Computed values

ordered Cd₀.₈Zn₀.₂O (R3m), (112̄0) facet by DFT (r2SCAN) => surface energy σ 0.80 J/m2
PbSc₃Te₆ (R3̄), (101̄4) facet by DFT (r2SCAN) => surface energy σ 0.27 J/m2
Ti₅NbTe₂ (P4̄m2), (001) facet by r2SCAN+rVV10 => surface energy σ 1.77 J/m2
CsSr2LaNi8P8 (P4/nmm), (001) surface, no spin by DFT (PBEsol) => surface energy σ 0.34 J/m2
Ta₃Re₂B₂ (Cmmm), (150) facet by DFT (r2SCAN) => surface energy σ 3.60 J/m2
TiBeSi (P6₃/mmc), (101̄1) facet by DFT (r2SCAN) => surface energy σ 2.19 J/m2
Sr₃In₄Ga₂As₆ (P2/m), (101̄) facet by DFT (r2SCAN) => surface energy σ 0.77 J/m2
HfZr (P-6m2), (20-21) surface by DFT (r2SCAN) => surface energy σ 1.92 J/m2
Na₂LiMnF₅ (Ima2), (100) facet by r2SCAN+U (remark: perhaps lowered by a distortion) => surface energy σ 0.46 J/m2
BaBi₃O₄SeI (C2/m), (100) facet by DFT (r2SCAN) => surface energy σ 0.23 J/m2
MoBeSi (Fdd2), (012) facet by DFT (PBEsol) => surface energy σ 2.40 J/m2
BaCaPH (R3m), (0001) facet by r2SCAN+rVV10 (remark: may be polar) => surface energy σ 0.44 J/m2
GeO2 (I41/amd), (100) surface by DFT (PBEsol) => surface energy σ 0.99 J/m2
Rb₃As₄OBr₄Cl₂F₇ (P1), (12̄1) facet by DFT (r2SCAN) => surface energy σ 0.08 J/m2
ordered ZnIn₀.₇₅Al₀.₂₅PTe (R3m), (101̄7) facet by DFT (r2SCAN) (remark: may be polar) => surface energy σ 0.65 J/m2
GaGeSe (P3m1), (112̄0) facet by r2SCAN+D4 => surface energy σ 0.84 J/m2
Bi2OI4 (P-1), (100) surface by r2SCAN+rVV10 => surface energy σ 0.12 J/m2
HgTe3 (Im-3m), (100) surface by r2SCAN+rVV10 => surface energy σ 0.38 J/m2
bcc molybdenum, (111) facet by DFT (r2SCAN) => surface energy σ 3.21 J/m2; vs measured: Mo (Im-3m): mean surface energy = 1.96 J/m² (solid at melting point)
Sr₅Ta₄O₁₅ (P3̄m1), (011̄3) facet by r2SCAN+rVV10 => surface energy σ 1.25 J/m2
YZnGa₂ (Cmcm), (131) facet by DFT (r2SCAN) => surface energy σ 1.06 J/m2
SiO₂ (silica) (I4̄2d), (100) facet by DFT (r2SCAN) => surface energy σ 1.33 J/m2; vs measured: SiO2 (phase not stated): mean surface energy = 0.287 J/m²
Bi₄Ti₃O₁₂ (bismuth titanate) (Aea2), (117) facet by DFT (r2SCAN) => surface energy σ 0.92 J/m2
Cs₇Ag₄ (C2/m), (112) facet by DFT (PBEsol) => surface energy σ 0.15 J/m2
TiW₇ (P4/mmm), (001) facet by DFT (r2SCAN) => surface energy σ 4.02 J/m2
CaV₂O₆ (calcium metavanadate) (I4mm), (112) facet by DFT (r2SCAN) (remark: may be polar) => surface energy σ 1.30 J/m2
Nb2Tc2C3 (C2/m), (201) surface by DFT (PBEsol) => surface energy σ 2.16 J/m2
SrInGaAs2 (P63mc), (10-11) surface by DFT (r2SCAN) (remark: may be polar) => surface energy σ 0.72 J/m2
CdTi₂O₅ (Cmcm), (110) facet by DFT (r2SCAN) => surface energy σ 0.84 J/m2
ScTaB₄ (Immm), (102) facet by DFT (r2SCAN) => surface energy σ 3.12 J/m2
Ag₃TaSe₂S₂ (Pmn2₁), (230) facet by r2SCAN+rVV10 (remark: perhaps lowered by a distortion) => surface energy σ 0.28 J/m2
CaAu₂Si₂ (I4/mmm), (101) facet by DFT (PBEsol) => surface energy σ 1.01 J/m2